DD-RSH-CAM with spin-orbit coupling gives Ba2Sr3(BO3)3Cl [C2221] a computed lowest direct band-to-band transition energy minus band gap in DD-RSH-CAM of 0.10 eV.